We ran PBE+D3 on an isolated sheet of rhombohedral BiSbI6 in R3 (2-layer stack) and found that its calculated minimum direct energy gap is 2.245 eV. We ran r2SCAN+rVV10 on a sheet of HfPt3S3Se5 in Pm (2 layers) and found that its calculated minimum direct energy gap is 0.978 eV.